Compound & Theory & Enthalpy of reaction at 298 K [eV] \\
\hline
reaction Al(CH3CH(CH2)CH3)3(g) + RuCp2(g) → RuAl(s) + 2 CpH(g) + 3 CH3C(CH2)CH3(g) + 1/2 H2(g) & CCSD(T) with measured sublimation enthalpies and rev-vdW-DF2's formation energy of the solid & 1.13 \\